Calculated properties

Calculations on Ge2RuY5 (space group Pnma, #62) with DFT (r2SCAN) yield an average volume per atom of 24.7 Å³/atom.
Calculations on NpPaRb2Te4 (space group P2/m, #10) with r²SCAN+rVV10 yield a magnetic moment at the Pa site of 1.47 μB and a magnetic moment at the Np site of 3.92 μB.
Calculations on Br6PbTlU (space group P-31c, #163) with r²SCAN+U yield a J_s of 0.097 T.
Calculations on HfPd5In2 (space group I4/mmm) with DFT (r2SCAN) yield a density of states at the Fermi level with spin-orbit coupling of 0.22 per eV per atom.
Calculations on Cr2Ga4O9 (space group P-3c1, #165) with r²SCAN+U yield an energy separation to the next valence band of the same spin of 0.00 eV.
Calculations on Br6Rb2ScTl (space group R-3, #148) with r²SCAN+rVV10 yield a shortest Sc–Br bond length of 2.65 Å, a shortest Tl–Br bond length of 3.20 Å and a shortest Rb–Br bond length of 3.42 Å.
With hybrid DFT (HSE06), we obtain for Br4CoMg (space group C2/m, #12) a computed band gap of 3.67 eV.
Calculations on AgO8Ta3 (space group P21/c, #14) with r²SCAN shifted to the HSE06 gap yield a long-wavelength limit of the optical refractive index n_∞ of 2.17, a high-frequency relative permittivity of 4.72, a n(589 nm) of 2.24, a Δn (long-wavelength limit) of 0.073, a birefringence Δn at 589 nm of 0.085 and a V-number of 25.